First-principles data

crystal  symmetry  method  bulk modulus [GPa]
tetragonal HoRh$_2$Si$_2$ (holmium rhodium silicide)  I4/mmm, tetragonal  r2SCAN meta-GGA  169
rhombohedral Sc$_8$In$_7$HfF$_{48}$ (scandium indium hafnium fluoride)  R-3, rhombohedral  r2SCAN meta-GGA  12
monoclinic Cu$_7$Ge$_3$ (copper germanide)  C2/m, monoclinic  r2SCAN meta-GGA  134
rhombohedral Zr$_3$O$_2$ (zirconium oxide)  R-3c, rhombohedral  GGA-PBEsol  194
orthorhombic La$_3$CoO$_7$ (lanthanum cobalt oxide)  Cmcm, orthorhombic  r2SCAN meta-GGA  117
Ge7TaTe16  I-4  r2SCAN+rVV10  18
spinel ZnSc$_2$O$_4$  -  r2SCAN+rVV10  169
orthorhombic ordered Hf$_{0.25}$Ti$_{0.75}$N  Cmmm, orthorhombic  r2SCAN meta-GGA  285
tetragonal Ti$_5$In$_2$Sb (titanium indium antimonide)  I4/mmm, tetragonal  r2SCAN meta-GGA  117
Ti3Zn3C  Fd-3m  r2SCAN meta-GGA  140
triclinic C14 I3 In1 O14 Re4  P-1, triclinic  r2SCAN+rVV10  5
rhombohedral Al3 N1 O3  R-3m, rhombohedral  r2SCAN+rVV10  237
cubic Ni$_2$FeO$_4$ (nickel iron oxide)  Fd-3m, cubic  r2SCAN+U  194
Ba2CdAs2  Ibam  r2SCAN meta-GGA  41
cubic As1 La3 O1  Pm-3m, cubic  r2SCAN+rVV10  85
orthorhombic MgNb$_8$O$_{14}$ (magnesium niobium oxide)  Pbam, orthorhombic  r2SCAN meta-GGA  176